Q: What does vdW-DF-cx give for MgZnO2 (space group P4/mmm)?
A: The highest zone-centre vibration of the computed cell is 493.2 cm⁻¹ and the energy of mixing from MgO and ZnO in the Fm-3m structure is -12.20 meV/atom.

Task: estimate the DFT-PBEsol result for rhombohedral ordered Mg0.25Cd0.5Zn0.25Se (space group R3m).
Answer: calculated widest gap near the Fermi level 0.894 eV and calculated gap between filled and empty levels 0.894 eV

Q: What does DFT (r2SCAN) give for a (110) slab of orthorhombic Au2PbP2 (space group Cmcm) (12.7 Å film)?
A: The surface energy is 0.44 J/m².

Q: What does DFT-PBEsol give for a (11-20) slab of alpha-nickel monosulfide (space group P6_3/mmc) (5.1 Å film)?
A: The work function is 5.18 eV.

Q: What does SevenNet-l3i5 (machine-learned potential) give for a phosphorus-on-selenium substitution (next to 3 W) in hexagonal TaWSe4 (space group P-6m2) (under +0.5% of biaxial strain in the (0001) plane, 1 in 16) (remark: doubtful: it includes the strain energy of another functional's geometry)?
A: The substitution energy is 0.47 eV.

Q: What does DFT (r2SCAN) give for cubic Cr3Si (trichromium silicide) (space group Pm-3n)?
A: The density of states within about 0.4 eV of the Fermi level is 0.647 states/eV per atom.

Q: What does PBE+D3 give for a (11-20) slab of wurtzite silicon carbide (6.2 Å film, hydrogen-capped) (remark: doubtful: it includes the strain energy of another functional's geometry)?
A: The surface energy relative to the bulk and H2 molecules is 0.118 J/m².

Q: What does DFT-PBEsol give for a (110) slab of CsCl-type ScAg (7.2 Å film)?
A: The surface energy is 1.30 J/m².

Q: What does DFT-PBEsol give for a (010) slab of monoclinic ordered W0.5Mo0.5Si2 (space group P2_1/m) (6.8 Å film)?
A: The surface energy is 2.46 J/m².

Q: What does DFT-PBEsol give for the (11-20) surface of 1H-CaAlSi (space group P-6m2) (12.6 Å film)?
A: The work function is 4.17 eV.

Q: What does DFT-PBE give for a neutral missing silicon atom (next to 2 C) in tetragonal Si3C (space group P-4m2) (32-atom cell, Si-rich)?
A: The formation energy is 0.83 eV.

Task: estimate the DFT (r2SCAN) result for a (111) slab of L12 Fe3Pd (4.3 Å film).
Answer: density of states within about 0.2 eV of the Fermi level 1.002 states/eV per atom, spin polarisation near the Fermi level -70.70 % and largest spin moment on one atom 3.072 μB

Q: What does DFT (r2SCAN) give for a (010) slab of monoclinic ordered Hf0.5Ti0.5S2 (space group Pc) (18.6 Å film)?
A: The ionization potential is 6.25 eV.

Task: estimate the DFT-PBEsol result for monoclinic ordered In0.5Ga0.5P0.5Sb0.25As0.25 (space group Cm).
Answer: formation energy -0.16 eV per atom

Task: estimate the LAK result for a cobalt-on-nickel substitution in CuAl2-type Ta2Ni (25% Co).
Answer: density of states within about 0.4 eV of the Fermi level 0.820 states/eV per atom

Task: estimate the MACE-MPA-0 (machine-learned potential) result for orthorhombic ordered PdGe0.5Si0.5 (space group Pmc2_1).
Answer: formation energy -0.49 eV per atom

Task: estimate the rev-vdW-DF2 result for a bismuth-on-tellurium substitution in trigonal IrTe2 (iridium ditelluride) (space group P-3m1) (1 in 18).
Answer: density of states within about 0.4 eV of the Fermi level 0.448 states/eV per atom

Task: estimate the DFT-PBE result for a neutral missing silicon atom in trigonal TaSi2 (tantalum disilicide) (space group P3_112) (27-atom cell).
Answer: mean outward shift of the defect site's first shell of neighbours -0.025 Å and largest shift of a host atom 0.122 Å

Q: What does PET-OMAD-S (machine-learned potential) give for hexagonal La3Y (space group P6_3/mmc) (remark: doubtful: it relaxed to a cell whose proportions differ from the given one's by over 8%)?
A: The formation energy is 0.05 eV per atom.

Task: estimate the PBE+D3(BJ) result for a sheet of NbWS4 (space group Pm) (2 layers).
Answer: mean distance to the nearest neighbour 2.419 Å, height between the outermost atoms 9.082 Å and mean spacing of the layers 5.916 Å

Q: What does DFT-PBE give for a cadmium-on-gallium substitution (next to 4 Ga and 8 Ta) in tetragonal Ta2Ga3 (space group P4/m) (1 in 18)?
A: The density of states within about 0.4 eV of the Fermi level is 0.447 states/eV per atom.

Q: What does DFT-PBE give for neutral antisite silicon on the tungsten sublattice in orthorhombic TaWSi4 (space group Cmmm) (36-atom cell)?
A: The density of states within about 0.4 eV of the Fermi level is 0.248 states/eV per atom.

Q: What does DFT-PBE give for a (100) slab of orthorhombic In3AsSb2 (space group Imm2) (4.6 Å film)?
A: The ionization potential is 4.90 eV.

Task: estimate the PET-MAD-S 1.6 (machine-learned potential) result for a neutral Hf vacancy in HfTa4C5 (space group R-3m) (40-atom cell, from the pure elements).
Answer: formation energy 6.20 eV